First-principles data

Al2O3 in Pbcn, No. 60 by r2SCAN with HSE06 band edges => p-type Fermi-level pinning energy relative to the valence band maximum 1.22 eV
epsilon-GaSe, I_Se, Wyckoff position 2g (0, 0, 0.35) by r2SCAN+rVV10 with HSE06 band edges => unpaired-spin count for q = +1 0.00, unpaired-spin count for q = 0 1, unpaired-spin count for q = -1 0.00
(10-10) Nb9PdAs7 surface in P-6, No. 174, As termination above NbAs by DFT (r2SCAN) => E_vac − EF 4.18 eV
(001) Ba2Ta6O15(TeO3)2 surface in C2/m, No. 12, a half-occupied layer of O termination above Ba, from the bulk band edges by hybrid DFT (HSE06) => CBM depth below vacuum 2.35 eV
3C-SiC, interstitial vanadium diffusion, q = 0, unpaired electrons: 5 by RPA+ on HSE06's orbitals (remark: In r2SCAN, at the highest saddle, a mostly filled level lies 0.13 eV above the host's conduction edge, so with that method's gap the defect may not hold this charge there; If the spin changes on the way, to 3 unpaired electrons, the barrier in r2SCAN could be as low as 2.88 eV; If the spin changes on the way, to 3 unpaired electrons, the barrier in HSE06 could be as low as 2.90 eV; If the spin changes on the way, to 1 unpaired electrons, the barrier in r2SCAN in the smaller cell could be as low as 3.09 eV; this method missed its lab check) => migration energy Em for 3D transport 3.70 eV
α-GeTe, As_i, growth conditions giving the lowest defect formation energy by r2SCAN+rVV10 with HSE06 band edges => defect formation energy ΔHD,q (q = +3, EF = EV) 2.41 eV, defect formation energy ΔHD,q (q = 0, EF = EV) 2.21 eV, defect formation energy ΔHD,q (q = -1, EF = EV) 2.37 eV, defect formation energy ΔHD,q (q = -2, EF = EV) 3.38 eV, defect formation energy ΔHD,q (q = -3, EF = EV) 4.22 eV
CsCuS4 in P212121, P on S's site, site 4a at 0.15 0.36 0.85 by hybrid DFT (HSE06) => charge-state transition level (+1/0) referenced to the VBM 0.58 eV, charge-state transition level (+1/0) under the CBM 2.26 eV, charge-state transition level (0/-1) referenced to the VBM 1.51 eV, charge-state transition level (0/-1) under the CBM 1.33 eV
(011) SrMo6Se4S4 surface in P1, No. 1, a half-occupied layer of Se termination above S and, on the other side, S termination above a half-occupied layer of Se and Mo by DFT (r2SCAN) => average surface energy 0.52 J m⁻², mean tensile surface stress τ (in-plane average) 0.6 N/m
(100) Ba3TiS5 surface in I4/mcm, No. 140, Ba termination above 2 S by r2SCAN+rVV10 => displacement of surface barium atoms away from the middle of the slab -0.13 Å
(001) Mg2AgSn surface in P4/mmm, No. 123, a half-occupied layer of Sn termination above Mg by DFT (r2SCAN) => E_vac − EF 4.46 eV
D019 Mn3Ga in P63/mmc, dilute Hf solute by DFT (r2SCAN) (remark: it replaces Mn; with a chemical potential of -0.08 eV for the replaced atom) => enthalpy of solution from the pure element 0.10 eV
Bi2OS2 in P4/nmm, No. 129, O_i, growth conditions giving the lowest defect formation energy by r2SCAN+rVV10 with HSE06 band edges => defect formation energy ΔHD,q (q = -2, EF = EV) 3.52 eV
(011) Fe5Co6Al surface in Immm, No. 71, a half-occupied layer of Al termination above Co by DFT (r2SCAN) => displacement of surface aluminum atoms away from the middle of the slab -0.11 Å
(001) Y6AuS5 surface in C2/m, No. 12, a half-occupied layer of AuS2 termination above 3 Y by DFT (r2SCAN) => mean tensile surface stress (τ11 + τ22)/2 1.5 N/m
BaAg2SnSeS3 in P1, No. 1, V_Ba, growth conditions giving the lowest defect formation energy by r2SCAN+rVV10 with HSE06 band edges => defect formation energy ΔHD,q (q = 0, EF = EV) 0.97 eV, defect formation energy ΔHD,q (q = -1, EF = EV) 1.02 eV, defect formation energy ΔHD,q (q = -2, EF = EV) 1.19 eV
(001) Ba4TeSe2S surface in Imma, No. 74, Ba2SeS termination above Ba2TeSe, from the bulk band edges by hybrid DFT (HSE06) => CBM depth below vacuum 1.86 eV